crystal & functional & singlet energy relative to the triplet [eV] \\
\hline
VV⁰ in 3C-SiC with side Ge at (−0.5, +1.4, −1)% strain & r2SCAN energies of spin-polarised determinants & 0.17 \\
NV⁻ defect with cap-site Ge in diamond strained by (−1.6%, −0.5%, +0.2%) & r2SCAN energies of spin-polarised determinants & 0.18 \\
ClV⁺ center in 3C-SiC under (+2, 0, −2)% strain & r2SCAN with broken-symmetry determinants & 0.14 \\